Simulation summary

At the PBE0-D3(BJ)//ωB97X-D3(BJ) level, the gas-phase dissociative ionization e⁻ + Nb(vinyl)F4 → NbF4 + C2H3⁺ + 2 e⁻ (remark: not checked against measurements) shows a thermochemical threshold energy at 0 K of 11.35 eV.

According to r²SCAN+rVV10, the etch step (*Si)2(*SiH)Si(NH2) + H2O(g) + H2O(g) → (*Si)2(*SiH)Si(OH) + H2O(g) + NH3(g) (H2O replacing NH2, with a second H2O as the proton's relay) on Si(100)-2×1 with each dimer capped by one NH₂ and one H and all NH₂ aligned along one side of the row (1.18 nm² surface cell) has a length of the new Si-O bond in the product of 1.66 Å.

According to r²SCAN+rVV10//PBE0-D3(BJ), the gas-phase reaction SiI3OC(CH3)(CHC(CH3)(O)) → CH3C(O)CHCCH2 + SiI3OH (remark: the same calculation in ωB97M-V missed its lab check on main-group barriers) has an activation enthalpy at 298 K (one step) of 292.8 kJ/mol.

At the HSE06 on r²SCAN geometries level, a Ga atom (bonded to 4 O; to 5 O without the defect; 2.23 Å from the defect) at interstitial H (charge +1; as a hydroxyl; nearest metals Ga at 2.2 Å, Ga at 2.3 Å, Ga at 2.6 Å, Ga at 2.9 Å and Ga at 2.9 Å) in amorphous Ga₂O₃ (remark: such values missed their lab check; a learned potential made the glass; includes a lasting rearrangement of the glass) shows a quadrupole coupling C_Q of ⁷¹Ga of -20.7 MHz.

According to DD-r²SCAN, B on Mg's site next to a vacancy of O in MgO in Fm-3m (in its lowest form at each charge) (remark: not checked against measurements) has a lowest principal value of the elastic dipole (positive if it expands the crystal) (charge +1, Fermi level at the valence band top) of 0.1 eV, a middle principal value of the elastic dipole (positive if it expands the crystal) (charge +1, Fermi level at the valence band top) of 1.8 eV and a highest principal value of the elastic dipole (positive if it expands the crystal) (charge +1, Fermi level at the valence band top) of 8.4 eV.

According to RPBE ΔSCF on r²SCAN+rVV10 geometries, a Cl atom (bonded to Mo, and to 2 Ru of the surface; one of 2 alike) of intact adsorbed MoCl5 on pristine Ru(0001) (surface concentration Γ = 0.99 nm⁻²) (remark: its lab check passed, but had no case like this) has a core-level Cl 2p3/2 binding energy (from the Fermi level, calibrated to one measured line) of 198.87 eV.

According to HSE06 on r²SCAN geometries, an O atom (bonded to 1 In, 1 Ga and 1 Zn; 2.98 Å from the defect) at an O vacancy holding one H (charge -1; as H on metal; the missing O was bonded to 1 In, 2 Ga and 1 Zn; nearest metals Ga at 1.6 Å, In at 1.8 Å, Ga at 2.1 Å, Zn at 2.6 Å and Zn at 3.6 Å) in amorphous In-Ga-Zn oxide (In:Ga:Zn = 1:2:1) (remark: such values missed their lab check; a learned potential made the glass; metals trap two of the electrons, and in HSE06 such forms are almost never as stable as charge +1) has a quadrupole coupling C_Q of ¹⁷O of 5.00 MHz.

At the optB88-vdW//r²SCAN+rVV10 level, the reaction O-H* + Hf(OiPr)4 → O-Hf(OiPr)3* + iPrOH (Hf(OiPr)4 = tetraisopropoxohafnium) on OH-terminated amorphous Ta₂O₅ (4.7 OH nm⁻²) (1.27 nm² supercell) (remark: not checked against measurements; one patch of a glass that a learned potential made; the path is probably at a poor site; the slab has a lower form) shows a reaction energy (from the separated reactants to the adsorbed products) of -2.33 eV, a reaction energy (from the separated reactants to the separated products) of -1.65 eV, a reaction energy (from the separated reactants to the separated products, with the surface annealed) of -2.30 eV and a desorption energy of the gaseous product of 0.68 eV.

According to r²SCAN-D4//ωB97X-D3(BJ), the electron-induced dipolar dissociation of gaseous ZrH₂Cl₂ into Cl⁻ and ZrH₂Cl⁺ (remark: not checked against measurements) has a thermochemical threshold energy at 0 K of 9.16 eV.

According to transition-state theory on r²SCAN+rVV10, an inhibitor layer of aniline (bound by aniline → aniline*) on bare Pt(111) (1.67 nm² cell, 0.6 molecules per nm²) (remark: this method missed its lab check on layers' densities and losses) has a log10 of the rate constant of molecular desorption in s⁻¹ (150 °C) of -14.2, a log10 of the rate constant of molecular desorption in s⁻¹ (250 °C) of -7.7, a log10 of the rate constant of molecular desorption in s⁻¹ (350 °C) of -3.3 and a log10 of the rate constant of molecular desorption in s⁻¹ (450 °C) of -0.2.

According to r²SCAN on r²SCAN+rVV10 geometries, reacted SiH3Cl (split into ClSi (on Ir) and 3 × H (on Ir)) on bare Ir(111) (coverage 0.98 per nm²) (remark: other products may be lower) has a work function with the adsorbate of 5.14 eV.

According to DFT-r2SCAN, an O atom (bonded to 3 In; 3.38 Å from the defect) at interstitial H (charge +1; as a hydroxyl; nearest metals In at 2.7 Å, In at 2.8 Å, Zn at 2.9 Å, In at 3.2 Å and In at 3.6 Å) in amorphous InGaZnO4 of low density (4.75 g/cm³) (remark: not checked against measurements; a learned potential made the glass; includes a lasting rearrangement of the glass; without the cell's charged background, about 0.2 eV higher per unit of positive charge; with the core hole its sign may differ) has an initial-state O 1s binding-energy shift (relative to its element's mean in the defect-free film) of 0.14 eV and an initial-state O 1s binding-energy shift (relative to the same atom without the defect) of 0.21 eV.

At the DFT-PBEsol level, Cl in an interstitial position (Clᵢ) in Zr₄Al₃ in P6/mmm (remark: not checked against measurements; a host atom left its site as it relaxed) shows a formation energy relative to that of Cl's most stable site (extreme Zr-rich limit, where a native defect costs no energy) of 1.50 eV, a formation energy relative to that of Cl's most stable site (extreme Al-rich limit, where a native defect costs no energy) of 0.93 eV and a formation energy relative to that of Cl's most stable site (chemical potentials midway between their two extremes) of 0.71 eV.

At the r²SCAN+rVV10 level, tBuNH2 adsorbed on amorphous SiO2 with 4.1 OH per nm² (coverage 0.69 per nm², intact) (remark: one small patch, and a learned potential made the glass; the surface is metastable, as it has a lower form; at best metastable, as a reacted form is lower in r2SCAN+rVV10) shows a deformation energy of the surface of 0.48 eV, a deformation energy of the adsorbate of 0.02 eV, an interaction energy of the deformed adsorbate and surface of -1.74 eV and a nonlocal dispersion term of the adsorption energy of -0.33 eV.

According to RPBE ΔSCF on r²SCAN+rVV10 geometries, an N atom (bonded to 2 C and Zr, and to Ti of the surface; N-C 1.46 Å, N-Zr 2.20 Å, N-surface Ti 2.27 Å) of intact adsorbed ZrCp(NMe2)3 on clean TiN(100) surface (surface concentration Γ = 0.86 nm⁻²) (remark: not checked against measurements) has a core-level N 1s binding-energy shift (relative to N bonded to 2 C and Zr in gaseous ZrCp(NMe2)3, after adding the adsorbate-free surface's work function) of -1.00 eV.

At the RPBE level, Cl in an interstitial position (Clᵢ) in Ni in Fm-3m (FM, lowest-energy site, Cl coordinated by 6 Ni) (remark: rough, from a coarse k-mesh) shows a relaxation volume of 21.3 Å³.

At the r²SCAN+rVV10//rev-vdW-DF2 level, the reaction BF3* → BF2* + F* on Mo(321) (remark: not checked against measurements) shows a reaction energy (each species adsorbed separately) of -0.56 eV.

According to PBEsol on HSE06 geometries, a vacancy of In in bixbyite In2O3 in Ia-3 (charge +1, spin 1, on the In site with 6 O at a mean 2.19 Å, about C1 symmetry, nucleus: In with 6 O at 2.13 to 2.20 Å, 2.17 Å from the atom with the most spin) (remark: a lower, rearranged state exists; the state is in doubt; the isotropic part lacks core polarization) has an isotropic ¹¹⁵In hyperfine coupling a of -54.5 MHz and an axial ¹¹⁵In hyperfine coupling b (A∥ = a + 2b) of 0.51 MHz.

At the B2GP-PLYP-D3(BJ)//ωB97X-D3(BJ) level, the gas-phase DI channel e⁻ + (CF₃)₂CHOH → 2e⁻ + CF₃CH(CF₂)OH⁺ + F (parent molecule: hexafluoroisopropanol) (remark: this method's mean absolute error is over its lab check's limit) shows a thermochemical threshold energy at 0 K of 13.58 eV.

At the DFT-r2SCAN level, the Al-S pair (Al on Cu's site and S on Cu's site) in Cu in Fm-3m (108-site supercell) (remark: this method missed its lab check on indium's pairs in Cu and Ag) shows a binding energy (of the most stable configuration found, positive if they attract) of 0.014 eV.

According to harmonic transition-state theory on rev-vdW-DF2, the elementary step Al(CH₃CH(CH₂)CH₃)3* + CoCl₂* → Al(CH₃CH(CH₂)CH₃)3Cl* + CoCl* on CoAl(110) with mixed Al/Co termination (remark: this method missed its lab check on barriers; the program warned about an electronic state; only an estimate, as no saddle converged) has a log10 of the forward rate constant in s⁻¹ (200 °C, per site at unit coverages) of 12.2, a log10 of the forward rate constant in s⁻¹ (300 °C, per site at unit coverages) of 12.1, a log10 of the forward rate constant in s⁻¹ (400 °C, per site at unit coverages) of 12.1 and a log10 of the backward rate constant in s⁻¹ (300 °C, per site at unit coverages) of 11.7.

At the a collision-limit estimate on PBE0-D3(BJ) level, the gas-phase reaction AlMe2(OH) → AlMe2 + OH (remark: not checked against measurements) shows a log10 of an upper bound on the high-pressure rate constant in s⁻¹ (200 °C) of -40.1, a log10 of an upper bound on the high-pressure rate constant in s⁻¹ (300 °C) of -30.1 and a log10 of an upper bound on the high-pressure rate constant in s⁻¹ (400 °C) of -23.0.

According to rev-vdW-DF2, the reaction MoOCl* → MoCl* + O* on Mo/N-terminated β-Mo2N(001) (remark: this method puts whole depositions too far uphill) has a reaction energy (each species adsorbed separately) of 1.27 eV.

According to DFT (LDA), wurtzite GaN with Be on 8.33% of the cation sites and Sn on 8.33% of the cation sites (stress-free, one quasi-random Ga40Be4Sn4N48 cell) (remark: not checked against measurements) has an electromechanical coupling kt² of 1.8 %.

According to DFT (LDA), antipolar Pbca-ZrO₂ with 3.12% of the host cations replaced by barium and 1.56% of the oxygen sites left vacant to compensate (epitaxially strained to the (001) plane of the polar phase at +3% biaxial strain, in its own lowest-energy orientation, single Zr₃₁BaO₆₃ SQS) (remark: not checked against measurements) has an energy relative to the polar Pca21 film of -36.8 meV per formula unit.

At the DFT-HSE06 level, a-In-Ga-O (In:Ga = 2:1) containing an O_i defect (ε_F at the CBM, chemical potential from ½O₂, site with a peroxo group for q = 0, binding Ga (1.98 Å) and In (2.26 Å) through one O, and two In (2.22, 2.24 Å) through the other) (remark: a learned potential made the glass; not checked against measurements, and a related check on crystals missed; a single hole may be bound too weakly; one site in one model) shows a formation energy (charge -1) of 0.64 eV.

At the DFT (LDA) level, a 3-layer stack of α-In2Se3 (fourfold side down) in AbBcA BcCaB CaAbC stacking (anion positions in capital letters, lowest atomic plane first) (remark: not checked against measurements; rough, as the gap is nearly or fully closed; the LDA lacks long-range dispersion) shows an interlayer binding energy (per interface) of 12.71 meV/Å².

At the PBE0-D3(BJ) level, the gas-phase reaction PH2(nPr) → PH + C3H8 (remark: not checked against measurements) shows a reaction enthalpy at 298 K of 193.6 kJ/mol and a reaction entropy at 298 K and 1 bar of 145 J/(mol K).

At the DFT-PBEsol level, the Al adatom on Al-terminated L12 Al3Sc(110) (ideal surface with the energetically preferred termination) (remark: the same calculation in r2SCAN missed its lab check on pure metals' adatoms) shows a migration barrier (along [001]) of 0.90 eV, an activation energy of diffusion, formation plus migration (along [001], stoichiometric crystal at 300 °C) of 1.13 eV, a migration barrier (across [001]) of 0.69 eV and an activation energy of diffusion, formation plus migration (across [001], stoichiometric crystal at 300 °C) of 0.91 eV.

According to DFT-r2SCAN, an O atom (neighbours Zn at 1.91 Å (which has 4 O), Zn at 2.06 Å (5 O), Zn at 2.08 Å (4 O), In at 2.15 Å (5 O)) in amorphous In-Zn mixed oxide with a molar In-to-Zn ratio of 1:3 (defect-free quenched configuration #1) (remark: not checked against measurements; a learned potential made the glass) has an initial-state O 1s binding-energy shift (relative to its element's mean in the defect-free film) of -0.28 eV.

According to PBE0-D3(BJ)//ωB97X-D3(BJ), the gas-phase dissociative electron attachment e⁻ + NbF4(NHMe) → NbF4⁻ + NHMe (remark: not checked against measurements) has a thermochemical threshold energy at 0 K of 1.84 eV.

At the DFT-r2SCAN level, monolayer NbOCl₂ in the NbOI₂ structure (ε_xx = ε_yy = +4%, geometry optimized from a polar structure) (remark: not checked against measurements) shows a 2D stress along the metal-oxygen chain axis (positive if tensile) of 3.12 N/m and a 2D stress along the halogen-bridged axis (positive if tensile) of 2.90 N/m.